Calculated properties

Within r2SCAN+rVV10, a 3-atom Nb cluster on Si(111), with one CH3 on each top Si atom (lowest heaped or upright form) is found to have a minimum Nb-Nb interatomic distance in the cluster of 2.17 Å, a d_min to surface H of 2.19 Å, a net Bader charge of the cluster of 0.38 e, a cluster-projected net spin moment, Hirshfeld scheme of 0.6 μB and an E_adh (vs. isolated cluster at its as-adsorbed geometry, positive if bound) of 0.88 eV. An O atom (bonded to 2 Ga and 1 Zn; 3.10 Å from the defect) at an O vacancy holding one H (charge +1; as H on metal; the missing O was bonded to 1 Ga and 2 Zn; nearest metals Zn at 1.6 Å, Zn at 1.9 Å, Ga at 2.8 Å, Ga at 3.2 Å and Ga at 3.4 Å) in amorphous Ga-Zn-O with Ga:Zn = 1:1 was studied in DFT (r2SCAN) (remark: not checked against measurements; a learned potential made the glass; includes a lasting rearrangement of the glass; without the cell's charged background, about 0.2 eV higher per unit of positive charge; with the core hole its sign may differ), where its O 1s XPS binding energy shift (initial-state approximation) referenced to the mean of all O sites in the defect-free film equals 0.00 eV and its initial-state contribution to the O 1s binding energy shift, referenced to the same atom with no defect present equals -0.10 eV. The reaction Nb-O + H2 → Nb-H + H-O of one molecule with one Nb-O bond in amorphous Nb2O5 network (at one 1.88 Å bond picked for a low transition state and for a low product, with the attacked Nb bonded to 5 O, and the leaving O to 2 Nb at an angle of 99° to the bond) was studied in r2SCAN+rVV10 (remark: a learned potential made the glass; reducing the cations instead may be far more favourable; the attacked bond doesn't fully break), where its zero-point energy (ZPE) contribution to the transition state energy, referenced to the isolated molecule and the empty glass equals 0.12 eV. Within PBEsol on HSE06 geometries, a Mg dopant on a Ga site paired with a Mg dopant on a Ga site in hexagonal gallium nitride (charge -1, spin 1/2, about Cs symmetry, nucleus: Ga with 4 N at 1.93 to 1.95 Å, 1.93 Å from the atom with the most spin, mean of 2 alike) (remark: the isotropic part lacks core polarization) is found to have a ⁶⁹Ga isotropic hyperfine coupling of -60.0 MHz and a dipolar hyperfine coupling T(⁶⁹Ga) (A∥ = A_iso + 2T) of -2.22 MHz. RhF6(ads) on Si-precovered Rh(111) with an Si areal density of 9.9 × 10^14 cm⁻² (1.01 nm² cell) was studied in optB88-vdW//rev-vdW-DF2 (remark: the same calculation in rev-vdW-DF2 missed its lab check on clean surfaces; an adsorbed state may be short-lived; it may split as it lands), where its adsorption energy (negative values indicate binding) equals -7.56 eV and its change in adsorption energy relative to the clean surface (positive = weaker binding) equals -3.25 eV. The reaction O-H* + O-Ta(NtBu)(NEt2)2* → (O)2Ta(NtBu)(NEt2)* + HNEt2 (later ligand exchange; following O-H* + Ta(NtBu)(NEt2)3 → O-Ta(NtBu)(NEt2)2* + HNEt2; the grafted Ta is bonded to two O and one OH of the surface) on monoclinic HfO2(001) bearing 7.6 bridging OH per nm² (hydroxylated) (1.06 nm² cell) was studied in r2SCAN+rVV10 (remark: this method missed its lab check on barriers), where its activation energy equals 1.18 eV and its Ea,rev (from adsorbed products) equals 1.17 eV. the reaction RuH2(PF3)4* → RuH2(PF3)3* + PF3* on Al-terminated RuAl(100) precovered with 1.9 CH3CH(CH2)CH3 per nm² (1.61 nm² cell) was studied in harmonic transition-state theory on r2SCAN+rVV10//rev-vdW-DF2 (remark: the same calculation in rev-vdW-DF2 missed its lab check on clean surfaces' barriers; an adsorbed state may be short-lived; may be too fast, as any rise to the separated fragments isn't counted; further bonds break past the saddle), where its log10 of the forward rate constant in s⁻¹ at 200 °C equals 5.2, its log10 of the forward rate constant in s⁻¹ at 300 °C equals 6.6 and its log10 of the forward rate constant in s⁻¹ at 400 °C equals 7.7. Within r2SCAN+rVV10, the reaction Al(CH3COO)* + 2 F* → Al vacancy + AlF2(CH3COO)(g) at a top Al atom (originally bonded to 5 F) on α-AlF3(01-12) at its fivefold-coordinated site (1.92 nm² cell) (remark: not checked against measurements) is found to have an E_des of the etch product of 6.46 eV. a-SiO2 (1 OH : 6 Si) with a single Ge interstitial (Fermi level at mid-gap) was studied in HSE06 on r2SCAN geometries (remark: not checked against measurements; the glass is a bond-switching model; no lower charge was tried), where its equilibrium charge state equals 0.00 e. Within ωB97M-V/C-PCM//B3LYP-D4, the aqueous cleavage of the Ge-N bond of Ge(OH)3-NHGeH3 (a cluster model of germanium oxynitride) by H2O2 (keeping its O-O bond) (3 further explicit waters, etchant at 1 mol/L, associative path) (remark: this method missed its lab check) is found to have a Gibbs energy change ΔG for forming the prereaction complex from the separated reactants at 25 °C of 21.3 kJ mol⁻¹, a free energy of TS1 with respect to the isolated reactants at 25 °C (Ge–O formation with 2 H transfers) of 64.8 kJ mol⁻¹, a ΔG(INT1, adduct) at 25 °C relative to separated reactants of -0.8 kJ mol⁻¹, a ΔG(isolated reactants → TS2) at 25 °C (Ge-O formation and 3 H transfers in TS2) of 59.8 kJ mol⁻¹, a second-intermediate free energy referenced to the free reactants (adduct, 25 °C) of 24.0 kJ mol⁻¹ and a Gibbs free energy of TS3 (Ge-O bond cleavage) relative to the separated reactants at 25 °C of 31.8 kJ mol⁻¹. P21/c HfO2 with Se substituting for 3.12% of the anions (stress-free, Hf32O62Se2 cell) was studied in DFT (r2SCAN) (remark: not checked against measurements), where its calculated VBM–CBM gap (counting any defect levels) equals 3.26 eV. SiH3CH3* dissociation into SiH2CH3* and H* on Si-terminated TaSi2(10-12) with 17.7 preadsorbed Ta atoms per nm² (1.53 nm² cell) was studied in RPBE//rev-vdW-DF2 (remark: the layer has a lower arrangement that the search missed; further bonds break past the saddle), where its TS energy vs. gas-phase reactant equals -1.91 eV and its difference in gas-referenced transition-state energy between the covered and clean surfaces (covered − clean) equals -1.91 eV. The band of the antisymmetric Si-O stretch of O bonded to two Si (one mode per cell) at the reacting site after the step O-SiMe3* + SiH2Cl2 → O-SiH2Cl* + SiMe3Cl (earlier: SiMe3(NMe2) binds at O-H and loses NMe2 as HNMe2) on hydroxylated (101) face of α-cristobalite SiO2 with 4.9 OH nm⁻² present as single silanols (1.6 nm² cell) was studied in r2SCAN+rVV10 (remark: not checked against measurements; the product may have lower forms), where its IR intensity per cell with the field normal to the surface equals 290 km/mol. A hydroxyl's O at interstitial H (charge -1; with two electrons trapped on metals) in amorphous In-Zn-O with In:Zn = 1:1 was studied in HSE06 ΔSCF on r2SCAN geometries (remark: a learned potential made the glass; without the cell's charged background, about 0.2 eV higher per unit of positive charge; most sites may ionize in a larger cell; some sites aren't minima in HSE06; most sites include a lasting rearrangement of the glass; most sites are probably less stable than at charge +1), where its ΔBE(O 1s) vs. the defect-free film's O mean, avg. of the 3 sites bonded to 1 In + 2 Zn equals 0.98 eV and its O 1s core-level shift (CLS) averaged over the 4 sites with 3 Zn as bonded neighbours and referenced to the mean O binding energy in the defect-free film equals 1.27 eV. A Na dopant on a Mg site paired with a Li dopant on a Mg site in rock-salt magnesium oxide (in its lowest form at each charge) was studied in HSEsol (remark: the supercell may bias an open shell's anisotropy; not checked against measurements), where its minimum principal component of the elastic dipole tensor for q = 0 (positive = expansive) equals 2.3 eV, its intermediate principal elastic dipole component, charge 0 (sign convention: positive = expansive) equals 5.6 eV and its largest principal value of the elastic dipole tensor in charge state 0 (positive for lattice expansion) equals 10.7 eV. An In atom (bonded to 5 O; 3.42 Å from the defect) at interstitial H (charge +1; as a hydroxyl; nearest metals In at 2.7 Å, In at 2.7 Å, In at 2.8 Å, In at 2.9 Å and In at 3.0 Å) in amorphous In-Ga-O with In:Ga = 3:1 was studied in DFT (r2SCAN) (remark: not checked against measurements; a learned potential made the glass; includes a lasting rearrangement of the glass; without the cell's charged background, about 0.2 eV higher per unit of positive charge; with the core hole its sign may differ), where its In 1s XPS binding energy shift (initial-state approximation) referenced to the mean of all In sites in the defect-free film equals 0.26 eV and its initial-state contribution to the In 1s binding energy shift, referenced to the same atom with no defect present equals 0.00 eV. Within hybrid DFT (HSE06), V_Si near the pseudomorphic Ge/Si(001) interface (7.5 Å into the Si from interface 1, at a site bonded to 4 Si) (remark: one site in one model; one charge is only metastable; this method missed its lab check) is found to have a vertical charge transition level above the Ge VBM (charge 0 → -1) of 0.00 eV, a relaxation energy after the vertical transition from charge 0 to -1 of 0.22 eV, a vertical charge transition level above the Ge VBM (charge -1 → 0) of -0.38 eV, a relaxation energy after the vertical transition from charge -1 to 0 of 0.17 eV and a total mass-weighted displacement, 0/-1 of 3.8 amu^½ Å. Within B3LYP-D4/C-PCM, the first intermediate in the aqueous cleavage of the Ge-O bond of Ge(GeH3)2(OH)-OGeH3 (a cluster model of germanium's native oxide) by H2O2 (keeping its O-O bond) (3 further explicit waters, etchant at 1 mol/L, associative path; at this point: adduct) is found to have a distance between the central Ge and the leaving O of 1.899 Å. sulfur-doped GaAlAs2 (P-4m2) containing 6.8×10²⁰ cm⁻³ of substitutional S_As (3.12% of that sublattice) (ordered alloy, periodic array of neutral dopants, at the undoped r2SCAN lattice, no spin-orbit coupling) was studied in TASK on r2SCAN geometries (remark: not checked against measurements), where its folding-corrected band slope dE/dk at the Fermi surface relative to the undoped band's equals 0.96, its fraction of spectral weight remaining in the unfolded band at the Fermi surface (FS) equals 83 %, its S-projected weight of the band at EF equals 4.4 % and its fraction of the band on the replaced host atom prior to doping, at the Fermi surface equals 1.2 %. Within hybrid DFT (HSE06), an Al dopant on a B site in h-boron nitride (P63/mmc) (net spin 1 μB at charge -1 and 0 μB at charge -2) (remark: one charge is never the lowest (negative U); such values missed their lab check) is found to have a 0 K emission peak width (FWHM) for capture of a VBM hole by the -2 charge state of 0.60 eV. Within DFT-PBEsol, the band of the O-H stretch of weakly hydrogen-bonded OH bonded to two Al and Hf (2 modes per cell) at the reacting site before the step O-H* + (O)2HfCl2* → (O)3HfCl* + HCl (earlier: HfCl4 binds at O-H and loses Cl as HCl, then the grafted group loses Cl as HCl to another O-H) on hydroxyl-covered (0001) face of alpha-Al2O3 with 15.3 bridged OH groups/nm² (1.4 nm² cell) is found to have an average length of the stretching bonds of 0.983 Å. An interstitial Ir atom in β-silicon nitride (charge +2, spin 1/2, about Ci symmetry, nucleus: N with 3 Si at 1.75 to 1.76 Å and 1 Ir at 2.53 Å, 2.53 Å from the atom with the most spin, mean of 2 alike) was studied in hybrid DFT (HSE06), where its ¹⁴N Fermi contact hyperfine constant equals 20.1 MHz, its ¹⁴N dipolar HFCC A_dip (A∥ = A_iso + 2A_dip) equals 6.45 MHz, its e²Qq/h (¹⁴N) equals -1.20 MHz, its quadrupolar asymmetry parameter ηQ equals 0.30, its spin density integrated over the atom's Voronoi cell equals 0.118 electrons and its PAW-sphere s spin population of the atom equals 0.008 electrons. Within RPBE, Mn diffusion along the Σ17 (410)[001] symmetric tilt grain boundary in fcc Cu (remark: the same calculation in r2SCAN missed its lab check) is found to have a sum of migration energy along [1-40] and any defect formation energy of 1.58 eV. the B–O bond-breaking reaction between the borosilicate glass model cluster [BF3-OSiH3]⁻ and OH⁻ in aqueous medium (3 further explicit waters, etchant at 1 mol/L, direct path with no adduct) was studied in ωB97M-V/SMD//B3LYP-D4 (remark: this method missed its lab check; the change with temperature is unreliable; continuum solvation is poor at so high a charge), where its overall free-energy barrier ΔG‡ (80 °C, largest climb from the reactants or any earlier minimum) equals 200.0 kJ mol⁻¹ and its log10 of the Eyring rate constant per bond (s⁻¹) at 80 °C and 1 M etchant equals -16.7. Dissolved Pt in W2C (P-31m) (rich limits set by the pure elements or spontaneous vacancies, ignoring other compounds) was studied in optB86b-vdW on r2SCAN geometries (remark: not checked against measurements), where its activation energy for interstitial diffusion at equilibrium under W-rich conditions, referenced to the most stable site equals 4.55 eV and its activation energy for interstitial diffusion at equilibrium under C-rich conditions, referenced to the most stable site equals 4.62 eV. An Os dopant on a Ge site in rutile germanium dioxide (in its lowest form at each charge) was studied in hybrid DFT (HSE06) (remark: the spin is unsure; the supercell may bias an open shell's anisotropy; not checked against measurements), where its biaxial strain coefficient of the formation energy ((001) plane, tensile strain positive) in charge state +1, Fermi energy at the valence-band maximum equals -72 meV/% and its strain derivative of the defect formation energy under uniaxial tension along [100], charge state +1, Fermi level at the VBM equals -20 meV/%. Within ωB97X-D3(BJ), the gas-phase protolysis Ga(CH3)(OH)2 + H2O → Ga(OH)3 + CH4 is found to have a r(Ga–C) of the reacting bond in the first reactant of 1.94 Å, a MBO of the reacting Ga–C bond in reactant 1 of 1.09, a q(Ga) (Hirshfeld, reactant 1) of 0.61 e, a length of the reacting H–O bond in the second reactant of 0.96 Å and a H–O Mayer bond order in the second reactant (reacting bond) of 1.00. a C3≡Si• dangling bond near the Al2O3/4H-SiC(0001) interface (0.8 Å into the 4H-SiC from interface 1, the Si face, (0001), of 4H-SiC against Al2O3, total charge 0, reaction: Si• + NH3 → Si-NH2 + H) was studied in DFT (r2SCAN) (remark: one path at one site in one model; an end point may not be fully relaxed; more than one step, with one saddle converged; the path dips below its start; not checked against measurements), where its ETS − EIS equals 0.61 eV. Within r2SCAN+rVV10//rev-vdW-DF2, Me-amd loss from adsorbed Al(Me-amd)I2 on Al-terminated Ni2Al3(10-11), giving adsorbed AlI2 and adsorbed Me-amd (Me-amd: N,N'-dimethylacetamidinate) (remark: this method puts whole depositions too far uphill; an adsorbate has partly split) is found to have an energy change of the surface reaction, each species adsorbed on its own of -0.03 eV. Within LAK on r2SCAN geometries, an O atom (bonded to 2 In and 1 Ga; 2.73 Å from the defect) at an O vacancy with one H 5.5 Å away (charge +1; as H on metal; the missing O was bonded to 1 In and 2 Ga; the metals nearest to the vacant site are Ga at 1.8 Å, Ga at 2.1 Å, In at 2.3 Å, Ga at 2.8 Å and Ga at 3.3 Å) in a-InGaZnO (In:Ga:Zn = 2:3:1) (remark: such values missed their lab check; a learned potential made the glass) is found to have a ¹⁷O QCC (C_Q) of 4.17 MHz. Cr diffusion by exchange with a vacancy in trinickel silicide (Pm-3m) (on Ni's site, paired with a vacancy of Ni) was studied in PBEsol on r2SCAN geometries (remark: not checked against measurements; an upper bound; activation energies built on it missed their lab check), where its activation energy for migration in three dimensions equals 1.03 eV and its energy of the highest solute–vacancy exchange transition state above the lowest-energy solute–vacancy pair equals 0.80 eV. Within RPBE//rev-vdW-DF2, AlH2(dmap) adsorbed on Al-terminated NiAl(100) (dmap: 1-dimethylamino-2-propoxide) (remark: the same calculation in rev-vdW-DF2 missed its lab check on binding energies) is found to have a free energy of adsorption with harmonic vibrational contributions at 200 °C and 10 Pa of -0.51 eV, a free energy of adsorption with harmonic vibrational contributions at 300 °C and 10 Pa of -0.21 eV and a free energy of adsorption with harmonic vibrational contributions at 400 °C and 10 Pa of 0.09 eV.